DFT results

rSCAN run on ZrTiO4 (space group Pmmm), -1.2% uniaxial strain along [010] (remark: doubtful) finished: electron effective mass = 0.95 electron masses
PBEsol run on MgPbSe2 (space group Pmc21), lattice parameters set to PbCdSe2 values finished: electron effective mass = 0.55 electron masses
optPBE-vdW run on In5GaSe6 (space group Cm) finished: electron effective mass = 0.09 electron masses
rev-vdW-DF2 run on C6H3I3 (space group P212121), P = 4.5 GPa finished: electron effective mass = 1.17 electron masses